DFT results

RbAuTeSe2 (C2/c) was studied in DFT-r2SCAN, where its static dielectric constant κ equals 9.

Ag2SiSe3 (Imm2) was studied in DFT-r2SCAN, where its theoretical density equals 5.395 g cm⁻³, its mean NN distance equals 2.399 Å, its cell parameter a equals 3.882 Å, its cell parameter along the b axis equals 12.08 Å, its c-axis length equals 6.312 Å and its average nearest-neighbor distance at the 4-coordinate Ag site equals 2.650 Å.

Within DFT-PBEsol, Pt2Ge2TeS (P21, No. 4) (at 5 GPa) is found to have a volume of 18 Å^3/atom.

Within MGGAC, the hafnium platinum selenide HfPt2Se6 (P-3m1, No. 164) (at 8 GPa) is found to have a DOS within ~0.2 eV of EF of 0.103 states/eV per atom.